Calculated properties

At the r2SCAN shifted to the HSE06 gap level, CaTa₄O₁₁ (#182) shows a refractive index perpendicular to the c axis at 589 nm of 2.11 and a refractive index along the c axis at 589 nm of 2.18.
At the r2SCAN+rVV10 level, C₁₀H₈Cu₃I₃N₂S (#2) shows a minimum copper–iodine bond distance d_min of 2.58 Å.
At the DFT-r2SCAN level, Sr₁₁In₃Al₄ (#225) shows a d(log moment)/d(log volume) of 1.63 and a bulk modulus B of 26.0 GPa.
At the DFT-r2SCAN level, Hf₃Cu₆Ga₅ (#71) shows a reflectivity at 450 nm of 44 %, a reflectivity at 550 nm of 50 %, a reflectivity at 633 nm of 52 % and a reflectivity at 650 nm of 52 %.
According to r2SCAN+rVV10 shifted to the HSE06 gap, C₃₂H₂₈Cl₂CuN₄ (#2) has a threshold energy for direct absorption of 1 per micrometer of 3.87 eV, a computed E_onset − Eg of 0.83 eV, a threshold energy for direct absorption of 10 per micrometer of 4.79 eV, an α_dir(589 nm) of 0.00 per μm and a limiting efficiency of a 0.5-micrometre-thick solar cell based on the direct absorption spectrum of 0.7 %.
According to DFT-r2SCAN, ScHfRh2 (P4/mmm) has a heat of formation of -1.0 eV atom⁻¹.
According to DFT-r2SCAN, Zr₄BTe₄ (#12) has a Te 5p PDOS per atom integrated over occupied states of 4.4 and a centroid of the occupied Te 5p PDOS (EF = 0) of -3.15 eV.
At the DFT-r2SCAN level, Ag₂BiF₆ (#12) shows an average spin moment ms per Ag site including the moments it induces of 0.50 μB.
According to DFT-r2SCAN, BaLa₂MgCo (#123) has a heat of formation of 0.0 eV atom⁻¹.
According to r2SCAN+U, MnSnGeO₅ (#15) has a valence-band separation Ev1 − Ev2 within the VBM spin channel of 0.36 eV.
At the r2SCAN+SOC level, ordered CaTe₀.₂₅Se₀.₇₅ (#13) shows an energy separation between the VBM and the split-off band of 0.58 eV, a valence-band spin splitting Δv of 0.00 meV, a spin-splitting coefficient αVB of 0.00 eV Å, a CB spin splitting of 0.00 meV and a spin-splitting coefficient αCB of 0.00 eV Å.
According to DFT-r2SCAN, VMoPd₄ (#47) has an average atomic basin volume of vanadium from Bader analysis of 10.5 Å³, an average atomic basin volume of molybdenum from Bader analysis of 13.6 Å³ and an average atomic basin volume of palladium from Bader analysis of 15.9 Å³.